DFT results

ordered BaS₀.₂₅Se₀.₇₅ [P4/mmm, no. 123] by LDA (remark: doubtful) -> effective mass of electrons 0.37 m₀
Hf₃SSe₅ [R3, no. 146] by r2SCAN+D3(BJ)+SOC -> effective mass of electrons 0.51 m₀